Simulation summary

1. Ge (germanium), substitutional mercury dopant, at the measured lattice, charge 0, spin 1, about C3v symmetry, nucleus: Hg with 4 Ge at 2.50 to 2.57 Å, part of the defect and with the most spin: r2SCAN on HSE06 geometries (remark: the ground state is unsure; probably depends on the cell's size; sensitive to the k-mesh; rough, as it's sensitive to the k-mesh; the isotropic part lacks core polarization) ¹⁹⁹Hg isotropic hyperfine coupling constant A_iso -343 MHz, anisotropic ¹⁹⁹Hg hyperfine constant b (A∥ = a + 2b) -51.8 MHz